According to r2SCAN, Ti6Rh5Pd [Immm] has a plasma frequency of 4.23 eV, a vF,rms of 3.21 ×10⁵ m/s, a figure of merit ρ0λ of 10.4 ×10⁻¹⁶ Ω m², a ħω_p,min of 3.71 eV, a largest intraband plasma frequency of 5.03 eV and a ρλ product along the best axis of 7.21 ×10⁻¹⁶ Ω m². At the r2SCAN level, La3Cu3Zn [Cmcm] shows a plasma frequency of 2.62 eV, a vF,rms of 2.56 ×10⁵ m/s, a figure of merit ρ0λ of 19.6 ×10⁻¹⁶ Ω m², a ħω_p,min of 2.47 eV, a largest intraband plasma frequency of 2.79 eV and a ρλ product along the best axis of 18.3 ×10⁻¹⁶ Ω m². According to r2SCAN, Ta2CrRu5B2 [P4/mbm] has a plasma frequency of 2.64 eV, a vF,rms of 3.11 ×10⁵ m/s, a figure of merit ρ0λ of 25.0 ×10⁻¹⁶ Ω m², a ħω_p,min of 1.82 eV, a largest intraband plasma frequency of 3.79 eV and a ρλ product along the best axis of 12.8 ×10⁻¹⁶ Ω m². At the r2SCAN level, Mg6Cu6Zn [P6/mmm] shows a plasma frequency of 6.38 eV, a vF,rms of 8.97 ×10⁵ m/s, a figure of merit ρ0λ of 11.3 ×10⁻¹⁶ Ω m², a ħω_p,min of 6.14 eV, a largest intraband plasma frequency of 6.84 eV and a ρλ product along the best axis of 10.6 ×10⁻¹⁶ Ω m². According to r2SCAN, NiIr2Pt [I-4m2] has a plasma frequency of 5.47 eV, a vF,rms of 4.48 ×10⁵ m/s, a figure of merit ρ0λ of 8.03 ×10⁻¹⁶ Ω m², a ħω_p,min of 3.58 eV, a largest intraband plasma frequency of 6.20 eV and a ρλ product along the best axis of 6.45 ×10⁻¹⁶ Ω m². According to r2SCAN, La3Tl [Pm-3m] has a plasma frequency of 3.34 eV, a vF,rms of 3.64 ×10⁵ m/s, a figure of merit ρ0λ of 17.1 ×10⁻¹⁶ Ω m² and a current spin polarization of 10 %. At the r2SCAN level, Ti4FeN2 [Cmcm] shows a plasma frequency of 2.97 eV, a vF,rms of 3.01 ×10⁵ m/s, a figure of merit ρ0λ of 17.7 ×10⁻¹⁶ Ω m², a ħω_p,min of 2.46 eV, a largest intraband plasma frequency of 3.61 eV and a ρλ product along the best axis of 12.3 ×10⁻¹⁶ Ω m². According to r2SCAN, MoCoZn [I4mm] has a plasma frequency of 4.82 eV, a vF,rms of 5.55 ×10⁵ m/s, a figure of merit ρ0λ of 12.3 ×10⁻¹⁶ Ω m², a ħω_p,min of 2.52 eV, a largest intraband plasma frequency of 5.62 eV and a ρλ product along the best axis of 8.97 ×10⁻¹⁶ Ω m². According to r2SCAN, Ti2MoCo [P4/mmm] has a plasma frequency of 5.41 eV, a vF,rms of 4.89 ×10⁵ m/s, a figure of merit ρ0λ of 8.91 ×10⁻¹⁶ Ω m², a ħω_p,min of 4.82 eV, a largest intraband plasma frequency of 6.43 eV and a ρλ product along the best axis of 6.70 ×10⁻¹⁶ Ω m². According to r2SCAN, BaAu2GaSn [I-4m2] has a plasma frequency of 5.24 eV, a vF,rms of 7.51 ×10⁵ m/s, a figure of merit ρ0λ of 14.5 ×10⁻¹⁶ Ω m², a ħω_p,min of 3.53 eV, a largest intraband plasma frequency of 5.91 eV and a ρλ product along the best axis of 11.4 ×10⁻¹⁶ Ω m². At the r2SCAN level, CaAg2Ge [Cmc2_1] shows a plasma frequency of 3.22 eV, a vF,rms of 4.88 ×10⁵ m/s, a figure of merit ρ0λ of 25.1 ×10⁻¹⁶ Ω m², a ħω_p,min of 3.08 eV, a largest intraband plasma frequency of 3.35 eV and a ρλ product along the best axis of 23.5 ×10⁻¹⁶ Ω m². According to r2SCAN, Lu6FeSb2 [P-62m] has a plasma frequency of 2.00 eV, a vF,rms of 2.62 ×10⁵ m/s, a figure of merit ρ0λ of 34.5 ×10⁻¹⁶ Ω m², a ħω_p,min of 1.92 eV, a largest intraband plasma frequency of 2.16 eV and a ρλ product along the best axis of 29.3 ×10⁻¹⁶ Ω m². According to r2SCAN, CuAsSe [Pnma] has a plasma frequency of 1.01 eV, a vF,rms of 3.09 ×10⁵ m/s, a figure of merit ρ0λ of 161 ×10⁻¹⁶ Ω m², a ħω_p,min of 0.63 eV, a largest intraband plasma frequency of 1.39 eV and a ρλ product along the best axis of 93.3 ×10⁻¹⁶ Ω m². At the r2SCAN level, Rh4GeAs3 [Pm] shows a plasma frequency of 2.95 eV, a vF,rms of 3.56 ×10⁵ m/s, a figure of merit ρ0λ of 23.6 ×10⁻¹⁶ Ω m², a ħω_p,min of 2.14 eV, a largest intraband plasma frequency of 3.46 eV and a ρλ product along the best axis of 18.7 ×10⁻¹⁶ Ω m². At the r2SCAN level, AuSi2As4 [I-42m] shows a plasma frequency of 3.37 eV, a vF,rms of 4.60 ×10⁵ m/s, a figure of merit ρ0λ of 23.1 ×10⁻¹⁶ Ω m², a ħω_p,min of 2.12 eV, a largest intraband plasma frequency of 3.84 eV and a ρλ product along the best axis of 18.7 ×10⁻¹⁶ Ω m². At the r2SCAN level, Co2AuGe4 [R-3m] shows a plasma frequency of 5.31 eV, a vF,rms of 6.28 ×10⁵ m/s, a figure of merit ρ0λ of 11.2 ×10⁻¹⁶ Ω m², a ħω_p,min of 3.04 eV, a largest intraband plasma frequency of 6.14 eV and a ρλ product along the best axis of 8.47 ×10⁻¹⁶ Ω m². At the r2SCAN level, W4Cr3 [P6/mmm] shows a plasma frequency of 4.39 eV, a vF,rms of 2.92 ×10⁵ m/s, a figure of merit ρ0λ of 9.86 ×10⁻¹⁶ Ω m², a ħω_p,min of 4.25 eV, a largest intraband plasma frequency of 4.64 eV and a ρλ product along the best axis of 9.02 ×10⁻¹⁶ Ω m². At the r2SCAN level, CuAuSi [F-43m] shows a plasma frequency of 8.92 eV, a vF,rms of 11.7 ×10⁵ m/s and a figure of merit ρ0λ of 7.33 ×10⁻¹⁶ Ω m². At the r2SCAN level, LaCu2Zn [R-3m] shows a plasma frequency of 5.12 eV, a vF,rms of 5.57 ×10⁵ m/s, a figure of merit ρ0λ of 11.6 ×10⁻¹⁶ Ω m², a ħω_p,min of 3.24 eV, a largest intraband plasma frequency of 5.84 eV and a ρλ product along the best axis of 9.24 ×10⁻¹⁶ Ω m². According to r²SCAN+rVV10, PdSb3 [Im-3] has a plasma frequency of 3.65 eV, a vF,rms of 4.99 ×10⁵ m/s and a figure of merit ρ0λ of 19.9 ×10⁻¹⁶ Ω m². At the r2SCAN level, Sr2CaPd4Zn3 [P-4m2] shows a plasma frequency of 3.79 eV, a vF,rms of 5.13 ×10⁵ m/s, a figure of merit ρ0λ of 21.2 ×10⁻¹⁶ Ω m², a ħω_p,min of 3.67 eV, a largest intraband plasma frequency of 4.01 eV and a ρλ product along the best axis of 17.9 ×10⁻¹⁶ Ω m². At the r2SCAN level, Ca4ScAg5 [P4/mmm] shows a plasma frequency of 5.19 eV, a vF,rms of 5.61 ×10⁵ m/s, a figure of merit ρ0λ of 11.3 ×10⁻¹⁶ Ω m², a ħω_p,min of 4.62 eV, a largest intraband plasma frequency of 5.45 eV and a ρλ product along the best axis of 10.6 ×10⁻¹⁶ Ω m². At the r2SCAN level, Fe3S [I-4] shows a plasma frequency of 1.55 eV, a vF,rms of 1.88 ×10⁵ m/s, a figure of merit ρ0λ of 47.2 ×10⁻¹⁶ Ω m², a ħω_p,min of 1.25 eV, a largest intraband plasma frequency of 2.02 eV and a ρλ product along the best axis of 31.0 ×10⁻¹⁶ Ω m². At the r2SCAN level, Ti2TaMn2 [Cmcm] shows a plasma frequency of 3.94 eV, a vF,rms of 4.07 ×10⁵ m/s, a figure of merit ρ0λ of 13.8 ×10⁻¹⁶ Ω m², a ħω_p,min of 2.73 eV, a largest intraband plasma frequency of 4.63 eV and a ρλ product along the best axis of 9.32 ×10⁻¹⁶ Ω m².